HISS predicts that an N vacancy near the SiO2/Si3N4 interface (at a depth of 5.8 Å in amorphous Si3N4 from interface 1, 3-fold coordinated by Si) (remark: one site in one model; shallow levels aren't counted; includes a wider rearrangement of the stack; probably a metastable form) has a stable charge state at the a-Si3N4 VBM of 3 e and a stable charge q with the Fermi energy at the amorphous Si3N4 conduction-band edge of -3 e.